{"compound": "hydroxylated monoclinic HfO2(-111), with 2.3 terminal OH, 2.3 bridging OH and 2.3 H2O per nm²", "system": "Hf atom (in C6H19HfN3; bonded to 3 N, and to 3 O of the surface) of reacted Hf(NMe2)4 (split into C6H19HfN3 (with H from the slab, on Hf and O) and C2H7N (with H from the slab, with no bond to the surface)), coverage 0.76 per nm²", "method": "r²SCAN ΔSCF on r²SCAN+rVV10 geometries", "remark": "its lab check passed, but had no case like this; its calibration, in a metal, may not carry over; other products may be lower; less sure for a transition metal in a compound", "core-level Hf 4f7/2 binding energy (from the vacuum level of the adsorbate-free surface, calibrated to one measured line) [eV]": 20.80}